crystal & space group & theory & result \\
\hline
La$_{2}$W$_{2}$C$_{3}$ & P2$_{1}$/c, no. 14 & r²SCAN & electron occupation of the 5d subshell per lanthanum atom 2.1; electron occupation of the 4f subshell per lanthanum atom 0.2; occupied La 4f band centre relative to E$_{F}$ -1.98 eV; electron occupation of the 5d subshell per tungsten atom 4.7; occupied W 5d band centre relative to E$_{F}$ -3.53 eV; electron occupation of the 2p subshell per carbon atom 3.2 \\
BaMnSnSe4 & Fdd2 & r²SCAN+rVV10 & electron occupation of the 5p subshell per barium atom 6.0; barycentre of the filled part of the Ba 5p band referenced to the valence band edge E$_{v}$ -12.36 eV; electron occupation of the 3d subshell per manganese atom 5.3; barycentre of the filled part of the Mn 3d band referenced to the valence band edge E$_{v}$ -2.43 eV; electron occupation of the 5s subshell per tin atom 1.3; barycentre of the filled part of the Sn 5s band referenced to the valence band edge E$_{v}$ -7.89 eV \\
GdI & R-3m & r²SCAN+rVV10 & electron occupation of the 5d subshell per gadolinium atom 2.1; occupied Gd 5d band centre relative to E$_{F}$ -2.46 eV; electron occupation of the 4f subshell per gadolinium atom 7.0; occupied Gd 4f band centre relative to E$_{F}$ -6.47 eV; electron occupation of the 5p subshell per iodine atom 5.2; occupied I 5p band centre relative to E$_{F}$ -4.48 eV \\
AlNS$_{2}$Cl$_{6}$ & P2$_{1}$/m, no. 11 & r²SCAN+rVV10 & electron occupation of the 3p subshell per chlorine atom 5.3; barycentre of the filled part of the Cl 3p band referenced to the valence band edge E$_{v}$ -1.61 eV \\
Sc$_{4}$FeIn$_{3}$ & P4/mmm, no. 123 & r²SCAN & electron occupation of the 3d subshell per scandium atom 1.9; occupied Sc 3d band centre relative to E$_{F}$ -1.52 eV; electron occupation of the 3d subshell per iron atom 6.8; occupied Fe 3d band centre relative to E$_{F}$ -1.85 eV; electron occupation of the 5s subshell per indium atom 1.2; occupied In 5s band centre relative to E$_{F}$ -5.95 eV \\
YPd$_{7}$Sb$_{2}$ & I4/mmm, no. 139 & r²SCAN & electron occupation of the 5p subshell per antimony atom 3.3; occupied Sb 5p band centre relative to E$_{F}$ -4.27 eV \\
La$_{2}$AlGe$_{2}$ & C2/m, no. 12 & r²SCAN & electron occupation of the 4s subshell per germanium atom 1.3; occupied Ge 4s band centre relative to E$_{F}$ -8.67 eV; electron occupation of the 4p subshell per germanium atom 2.9; occupied Ge 4p band centre relative to E$_{F}$ -2.51 eV \\
CuUF$_{6}$ & P$\bar{1}$, no. 2 & r²SCAN+U & electron occupation of the 2p subshell per fluorine atom 5.5; barycentre of the filled part of the F 2p band referenced to the valence band edge E$_{v}$ -5.27 eV \\